First-principles data

Crystal	Symmetry	System	Method	Remark	Result
Na$_3$H$_2$I	Immm, no. 71	-	MACE-MPA-0 (machine-learned potential)	-	E$_{form}$ -0.6 eV atom⁻¹
NiAlNO	P4/nmm	(100) surface, 5.3 Å film	HSE	doubtful	calculated band gap 1.5 eV
Pb2SnSe2Te	P3m1	neutral Se vacancy (next to 3 Pb and 3 Sn), 24-atom cell	WC	-	calculated energy gap between occupied and unoccupied states 0.000 eV
Pt3Ag	C2/m	neutral Pt-on-Ag antisite, 36-atom cell	r²SCAN	-	mean radial displacement of the defect's first coordination shell (positive outward) -0.012 Å; displacement d$_{max}$ of the most displaced host atom 0.033 Å
lanthanum yttrium lutetium oxide (La$_2$YLu$_3$O$_9$)	P3m1, no. 156	neutral Y vacancy (VY), 60-atom simulation cell	r²SCAN	-	largest atomic spin magnetic moment 0.459 μB
lanthanum palladium gallium silicide (La$_2$Pd$_4$Ga$_3$Si)	C222, no. 21	neutral Pd vacancy (VPd) (site 3 of 3), 30-atom supercell, referenced to the pure elements	GGA-PBEsol	-	energy of formation 1.9 eV
Ca-Ag-Zn compound Ca$_2$Ag$_5$Zn$_5$	Pmmm, no. 47	neutral Ca antisite on the Ag site (CaAg) (next to 5 Ag, 3 Ca and 4 Zn), 24-atom supercell, referenced to the pure elements	r²SCAN	-	energy of formation 0.9 eV
Rh-Co-Ru compound Rh$_3$Co$_3$Ru$_2$	P2/m, no. 10	-	PBEsol+DMFT	-	largest screened d-shell local moment in the paramagnetic phase 0.742 μB; largest instantaneous d-shell magnetic moment 1.673 μB; m*/m$_{band}$ 1.790
Sr-La-Ir-Ga compound SrLaIr$_2$Ga$_2$	P$\bar{3}$m1, no. 164	(11$\bar{2}$0) slab, 6.4 Å thick film	r²SCAN	-	surface energy 1.2 J m-2
ordered In$_{2.5}$Al$_{0.5}$NAs$_2$	P3m1, no. 156	neutral In vacancy (VIn) (site 4 of 5), 36-atom supercell, referenced to the pure elements	DFT-LDA	doubtful: it includes the strain energy of another functional's geometry	energy of formation 1.9 eV
Pt-Ni-Cu compound Pt$_2$NiCu$_3$	C2/m, no. 12	(100) slab, 11.7 Å thick film	r²SCAN+rVV10	-	surface energy 2.4 J m-2
hafnium platinum silicide (HfPtSi)	Pnma, no. 62	Ag-on-Hf substitution (AgHf), site fraction 1/8	optB88-vdW	doubtful: it includes the strain energy of another functional's geometry	energy of substitution 3.1 eV
Ru2NiB2	P4/mbm	-	GGA-PBEsol	-	density of states N(E) averaged over approximately E$_F$ ± 0.4 eV 0.634 states/eV per atom
Mo-Co-Al compound MoCo$_2$Al	P4/mmm, no. 123	(110) slab, 5.7 Å thick film	HISS	doubtful: it includes the strain energy of another functional's geometry	surface energy 3.2 J m-2
Mo3S2Se4	-	neutral S vacancy (site 1 of 2) in a sheet, 27-atom cell	DFT-LDA	doubtful	conduction band minimum below the vacuum level 4.3 eV
Ga3AlNAs3	Pmm2	-	r²SCAN	-	calculated band gap 0.0 eV